First-principles data

According to rev-vdW-DF2//r2SCAN+rVV10, the reaction O-H* + Ru(EtCp)2 → O-Ru(EtCp)* + EtCpH (Ru(EtCp)2 = bis(ethylcyclopentadienyl)ruthenium) at a full inhibitor layer of bis(dimethylamino)dimethylsilane (bound by SiMe2(NMe2)2 + 2 H* → SiC4H13N* + C2H7N; 2.0 per nm²), less one molecule per cell, on amorphous WO3 with 4.1 OH per nm² (a model of tungsten's native oxide) (1.46 nm² cell) (remark: not checked against measurements; one patch of a glass that a learned potential made) has an adsorbed-product state energy with respect to the isolated reactants of 0.78 eV and a ΔE_r for non-interacting reactants going to non-interacting products of 0.94 eV.